DFT results

amorphous InGaZnO4 of low density (4.75 g/cm³), O atom (bonded to 1 Ga and 2 Zn; 2.66 Å from the defect) at an O vacancy holding one H (charge +1; as H on metal; the missing O was bonded to 1 In and 3 Zn; nearest metals Zn at 1.9 Å, In at 1.9 Å, Zn at 2.0 Å, Zn at 3.1 Å and Zn at 3.2 Å) | HSE06 on r2SCAN geometries (remark: such values missed their lab check; a learned potential made the glass) | electric quadrupole coupling constant C_Q of the O-17 nucleus 5.55 MHz